{"formula": "Y5Ni2Ga", "sg": "I4/mcm, no. 140", "xc": "r2SCAN", "magnitude of the Ga quadrupole coupling constant [MHz]": 10.9, "highest NQR transition frequency for Ga [MHz]": 5.46}
{"formula": "Ba3BN3", "sg": "P4/mmm", "xc": "HSE06+SOC", "intrinsic σ/τ at 600 K [×10¹⁸ per Ω m s]": 1.6e-05}
{"formula": "LaPdAu2Zn2", "sg": "Cmmm", "case": "197Au Mössbauer spectrum", "xc": "r2SCAN", "electric quadrupole splitting at the gold nucleus [mm/s]": -1.55, "V_zz(Au) [×10²¹ V/m²]": -14.4, "η_Q(Au)": 0.35}
{"formula": "BaV2TeO8", "sg": "P21/c, no. 14", "case": "lanthanum atom occupying a barium lattice site, at the defect's most favorable μ limit", "xc": "r2SCAN with HSE06 band edges", "remark": "further charges may be stable", "charge-state +1 formation energy (E_F at the VB maximum) [eV]": -1.05, "charge-state 0 formation energy (E_F at the VB maximum) [eV]": 1.59}
{"formula": "HgC10N2H8Br2", "sg": "Cmmm, no. 65", "xc": "r2SCAN+rVV10", "magnitude of the Hg quadrupole coupling constant [MHz]": 259, "highest NQR transition frequency for Hg [MHz]": 131}
{"formula": "Ca2MgSb2", "sg": "Cmc21, no. 36", "case": "n-type carriers", "xc": "HSE06+SOC", "(S²σ/τ)_max at T = 900 K subject to abs(S) ≥ 100 μV/K [×10¹⁰ W/(m K² s)]": 19}
{"formula": "Ge2Sb2S5", "sg": "P-3m1, no. 164", "case": "p-type carriers", "xc": "HSE06+SOC", "900 K Seebeck coefficient when doped to 1e+20 carriers per cubic centimeter [μV/K]": -14}
{"formula": "Sr2AuAl4Si3", "sg": "P-4m2", "xc": "r2SCAN", "magnitude of the Au quadrupole coupling constant [MHz]": 315, "highest NQR transition frequency for Au [MHz]": 157}
{"formula": "lithium orthoantimonate", "sg": "P2/c, no. 13", "case": "tungsten atom occupying an antimony lattice site", "xc": "DD-RSH-CAM", "trap depth E_c − E_t (+/0) [eV]": 2.02, "trap depth E_c − E_t (0/-) [eV]": 0.48}
{"formula": "NaIr2Ga2", "sg": "P4/mbm, no. 127", "xc": "r2SCAN", "V_zz(Ir) [×10²¹ V/m²]": -37.0, "η_Q(Ir)": 0.46}
{"formula": "AlV3O6", "sg": "C2, no. 5", "xc": "r2SCAN+U shifted to the HSE06 gap", "direct absorption coefficient at 589 nm [per μm]": 7.8}
{"formula": "Ti2FeNiIr2Al2", "sg": "P-4m2, no. 115", "xc": "r2SCAN+SOC", "m_L(Fe) with spins along the c direction [Bohr magnetons]": 0.023, "m_L(Ni) with spins along the c direction [Bohr magnetons]": 0.009, "orbital moment of Fe for a-axis magnetisation [Bohr magnetons]": 0.023, "orbital moment of Ni for a-axis magnetisation [Bohr magnetons]": 0.008}
{"formula": "lanthanum fluoroselenide", "sg": "P63/mmc, no. 194", "xc": "r2SCAN+SOC", "S_undoped(900 K) [μV/K]": -390}
{"formula": "eulytite-type BGO", "case": "antimony atom occupying a germanium lattice site, at the defect's most favorable μ limit", "xc": "r2SCAN with HSE06 band edges", "formation energy (E_F = E_g/2) [eV]": 1.36}
{"formula": "AlTaO4", "sg": "I41md", "case": "Ta on Al's site", "xc": "r2SCAN with HSE06 band edges", "trap depth E_c − E_t (0/-) [eV]": 0.36}
{"formula": "Co3Ir2", "sg": "R-3m, no. 166", "xc": "r2SCAN+SOC", "m_L(Ir) with spins along the c direction [Bohr magnetons]": 0.032, "orbital moment of Ir for a-axis magnetisation [Bohr magnetons]": 0.099}
{"formula": "Ba6MgGa", "sg": "I4/mmm, no. 139", "xc": "r2SCAN", "universal elastic anisotropy index": 0.06}
{"formula": "VTeSe4", "sg": "C2/m", "xc": "r2SCAN+SOC", "V orbital magnetic moment (spin quantization axis along [−0.22 0 1]) [Bohr magnetons]": -0.028}
{"formula": "2H-tungsten(IV) selenide", "sg": "P63/mmc, no. 194", "xc": "HSE06+SOC", "intrinsic S_aa(600 K) [μV/K]": -26, "Seebeck coefficient along c at zero doping and T = 600 K [μV/K]": -587}
{"formula": "Dy3CuGeSe7", "sg": "P63, no. 173", "case": "gadolinium atom occupying a dysprosium lattice site, at the defect's most favorable μ limit", "xc": "r2SCAN with HSE06 band edges", "charge-state 0 formation energy (E_F at the VB maximum) [eV]": -0.04}
{"formula": "La2AuAl3", "sg": "P63/mmc, no. 194", "xc": "r2SCAN", "V_zz(Au) [×10²¹ V/m²]": -0.16, "η_Q(Au)": 0.00}
{"formula": "La2AuZn3Al4", "sg": "P-4m2, no. 115", "xc": "r2SCAN", "V_zz(Au) [×10²¹ V/m²]": -16.0, "η_Q(Au)": 0.00}
{"formula": "RuIrB2", "sg": "P-6m2", "case": "193Ir Mössbauer spectrum", "xc": "r2SCAN", "electric quadrupole splitting at the iridium nucleus [mm/s]": -2.48, "V_zz(Ir) [×10²¹ V/m²]": -16.1, "η_Q(Ir)": 0.00}
{"formula": "TiNbNiAu", "sg": "P4mm, no. 99", "case": "Mössbauer signal from 197Au nuclei", "xc": "r2SCAN", "electric quadrupole splitting at the gold nucleus [mm/s]": -1.90, "V_zz(Au) [×10²¹ V/m²]": -17.9, "η_Q(Au)": 0.00}
{"formula": "Mn2Pd8S", "sg": "P4/mmm", "xc": "r2SCAN+SOC", "m_L(Mn) with spins along the c direction [Bohr magnetons]": 0.014, "orbital moment of Mn for a-axis magnetisation [Bohr magnetons]": 0.013}
{"formula": "CuMgO2", "sg": "I41/amd, no. 141", "xc": "r2SCAN", "rms atomic displacement of copper per Cartesian direction at 0 K [angstrom]": 0.040, "rms atomic displacement of magnesium per Cartesian direction at 0 K [angstrom]": 0.048, "rms atomic displacement of oxygen per Cartesian direction at 0 K [angstrom]": 0.055}
{"formula": "Ho3Pt2Ga9", "sg": "Immm, no. 71", "xc": "r2SCAN", "V_zz(Pt) [×10²¹ V/m²]": -1.24, "η_Q(Pt)": 0.44}
{"formula": "MnCr2HfS6", "sg": "R3, no. 146", "xc": "r2SCAN+SOC", "m_L(Mn) with spins along the c direction [Bohr magnetons]": 0.005, "m_L(Hf) with spins along the c direction [Bohr magnetons]": -0.008, "orbital moment of Mn for a-axis magnetisation [Bohr magnetons]": 0.004}
{"formula": "Ni2Ir", "sg": "C2/m, no. 12", "case": "Mössbauer signal from 193Ir nuclei", "xc": "r2SCAN", "electric quadrupole splitting at the iridium nucleus [mm/s]": -0.43, "V_zz(Ir) [×10²¹ V/m²]": -2.70, "η_Q(Ir)": 0.47}
{"formula": "Ca2LaRu", "sg": "Pnma", "xc": "r2SCAN", "V_zz(Ru) [×10²¹ V/m²]": 7.49, "η_Q(Ru)": 0.81, "magnitude of the Ru quadrupole coupling constant [MHz]": 83.4, "highest NQR transition frequency for Ru [MHz]": 22.8}
{"formula": "HoIr2", "sg": "Fd-3m", "xc": "r2SCAN", "V_zz(Ir) [×10²¹ V/m²]": -22.2, "η_Q(Ir)": 0.00, "magnitude of the Ir quadrupole coupling constant [MHz]": 438, "highest NQR transition frequency for Ir [MHz]": 219}
{"formula": "KAlP4O12", "sg": "C2/m", "case": "at 300 K", "xc": "r2SCAN", "percentage contribution of four-phonon processes to the scattering of heat-carrying phonons": 11, "off-diagonal contribution to lattice thermal conductivity in percent": 23}